Calculated properties

With RPBE ΔSCF on r2SCAN+rVV10 geometries, we obtain for a surface Ru atom (bonded to 9 Ru, and to Mo of the adsorbate; level with the adsorbate-free surface's top heavy atom; one of 2 alike) beside intact adsorbed Mo(C6H6)2 on adsorbate-free Ru(0001) (coverage 0.99 per nm²) (remark: its lab check passed, but had no case like this; partly dissociated, with a bond stretched by over 18%; at best metastable, as a reacted form is lower) an EB(Ru 3d5/2) (EF = 0, calibrated to one experimental line) of 279.69 eV and a ruthenium 3d5/2 core-electron binding energy shift (ΔCEBE) from the same level in the substrate of -0.31 eV.